Simulation summary

We ran r²SCAN+rVV10 on atomic H adsorbed on Si0.5Ge0.5(100), with OH on each dimer's Si and H on its Ge, on alternate sides of the row (coverage of 0.82 nm⁻²) (remark: one random arrangement of the alloy; a bond of the surface opens) and found that its surface deformation energy is 2.07 eV, its adsorbate-slab interaction energy, excluding deformation energies is -3.60 eV, its adsorption energy contribution from nonlocal vdW correlation is -0.04 eV, its change in vibrational zero-point energy (ZPE) due to adsorption is 0.21 eV and its highest harmonic vibrational frequency of the adsorbate is 2079 cm-1.